Formula	Space group	System	Theory	Remark	Result
Y,Ta-codoped polar orthorhombic HfO2 (Pca2₁) with 6.25% Y and 6.25% Ta on the cation sites	-	unstressed, one Hf28Y2Ta2O64 SQS, uniform polarization inversion, polar → tetragonal → reversed polar	r2SCAN+rVV10	not checked against measurements	switching barrier 69.5 meV per formula unit; energy of the reversed state relative to the start, with the dopants left in place -3.5 meV per formula unit; spontaneous polarization (half the charge switched along c) 53.5 μC/cm²
t-phase Hf0.5Zr0.5O2 (P42/nmc) with 6.25% Gd (cation-site basis) and 1.56% compensating O vacancies (O-site basis)	-	coherent with the (001) plane of the polar phase at 0% biaxial strain, in its own most stable orientation, one SQS supercell (Hf15Zr15Gd2O63)	r2SCAN	the same calculation in r2SCAN+rVV10 missed its lab check	energy relative to the polar Pca21 film 28.2 meV per formula unit
NbAs	I41md	free-standing 0.59 nm thick (001) film, 4 atomic layers, unlike faces with the top one Nb-terminated, 300 K, current along the more conductive in-plane <100> axis	r2SCAN	not checked against measurements; magnetic here, unlike the bulk, perhaps spuriously	ballistic conductance per width 2.73 G₀/nm; ballistic conductance per cross-sectional area 0.359 ×10¹⁵ S/m²; ratio to the bulk's ballistic conductance per area 7.12; ratio to the bulk's conductivity (at the same constant relaxation time) 5.26; share of the ballistic conductance in the majority spin channel 69 %
a-SiN:H with 20 at.% H (Si44N62H26 model)	-	one Ne atom, at the migration bottleneck of one model cell, inside a ring containing 6 Si and 6 N, centre 1.66 Å from the nearest atom of the guest-free glass, minimum guest–host distance 1.96 Å (Ne–H)	r2SCAN+rVV10	not checked against measurements; the glass is a bond-switching model	barrier to permeation (highest point of the easiest path through the glass, relative to the free gas) 1.72 eV; barrier to diffusion (highest point of the easiest path through the glass, relative to the lowest site) 1.74 eV; zero-point correction to the barrier to permeation 0.04 eV
4H-SiC(0001) surface with one OH bonded to each topmost Si atom	-	C atom (bonded to 2 H, C and Al; one of 3 alike) of intact adsorbed AlEt3, adsorbate coverage of 1.02 per nm²	HSE06 ΔSCF on r2SCAN+rVV10 geometries	its lab check passed, but had no case like this; an idealized termination	core-level C 1s binding energy (from the vacuum level of the adsorbate-free surface, calibrated to one measured line) 287.61 eV; core-level C 1s binding-energy shift (relative to the substrate's own line) -0.24 eV
TiO2(101) (anatase, clean surface)	-	ordered monolayer of the amine C12H27N (R-NH2 → RNH2*, R = dodecyl)	optB88-vdW on rev-vdW-DF2 geometries	not checked against measurements; a small difference, which magnifies errors	reaction energy per added molecule (on going from 2.58 to 3.45 per nm², negative if favourable) -2.4 eV; reaction energy per added molecule (on going from 3.45 to 5.17 per nm², negative if favourable) -2.4 eV
reaction SiBr4(g) → SiBr3(g) + Br(g)	-	-	PBE0-D3(BJ)//ωB97X-D3(BJ)	not checked against measurements	bond dissociation energy at 0 K 3.68 eV
low quartz (silica)	-	(Zr_Si + C_Si) complex, net charge 0 e	r2SCAN	such values missed their lab check	initial-state O 1s binding-energy shift from the perfect crystal (one atom 0.7 Å from the defect's centre) 0.10 eV; initial-state O 1s binding-energy shift from the perfect crystal (one atom 2.0 Å from the defect's centre) 0.43 eV; initial-state O 1s binding-energy shift from the perfect crystal (one atom 2.4 Å from the defect's centre) 0.44 eV; initial-state O 1s binding-energy shift from the perfect crystal (one atom 2.6 Å from the defect's centre, the lower in value of 2 sorts there) -0.30 eV; initial-state O 1s binding-energy shift from the perfect crystal (one atom 2.6 Å from the defect's centre, the higher in value of 2 sorts there) 0.46 eV; initial-state O 1s binding-energy shift from the perfect crystal (one atom 2.9 Å from the defect's centre) -0.35 eV
single Cu adatom at a B-type step on Cu(111) with W in every other edge site	-	-	transition-state theory on RPBE with PBEsol's prefactor	the same calculation in r2SCAN+rVV10 missed its lab check on barriers; the adatom is partly embedded, or the surface buckles under it; the added element's arrangement is assumed	rate per path of hopping along the step's foot (25 °C) 18000 s⁻¹; rate per path of hopping along the step's foot (100 °C) 850000 s⁻¹; rate per path of hopping along the step's foot (250 °C) 6.9e+07 s⁻¹; rate per path of hopping along the step's foot (400 °C) 7.9e+08 s⁻¹
t-phase Hf0.5Zr0.5O2 (P42/nmc) with 6.25% Sb (cation-site basis) and 1.56% compensating O vacancies (O-site basis)	-	unstressed, disorder represented by a single Hf15Zr15Sb2O63 quasirandom cell	PBEsol	the same calculation in r2SCAN+rVV10 missed its lab check; the tetragonal cell is distorted, and is tetragonal only on average	mean static permittivity (at fixed strain) 38.6; lowest principal static permittivity (at fixed strain) 24.3; middle principal static permittivity (at fixed strain) 40.9; highest principal static permittivity (at fixed strain) 50.6
gas-phase reaction Ru(EtCp)Me(CO)2 + H2 → Ru(EtCp)H(CO)2 + CH4	-	-	PBE0-D3(BJ)	-	magnitude of the transition state's imaginary frequency 1040 cm-1; H-H distance in the transition state (breaking bond) 1.101 Å; Ru-C distance in the transition state (breaking bond) 2.247 Å; C-H distance in the transition state (forming bond) 1.503 Å; Ru-H distance in the transition state (forming bond) 1.691 Å
F-for-O substitution in a monoclinic HfO2(001) stack with TiN(111) electrodes on both sides	-	site coordinated to 2 Hf and 1 Ti, 2.2 Å from the electrode's surface plane at interface 1, 6.3×10¹³ cm⁻²	PBEsol	one site in one model; the oxide holds a little charge at the Fermi level; only its sign was checked against measurements	shift of the electron barrier (positive if the effective work function rises) -0.06 eV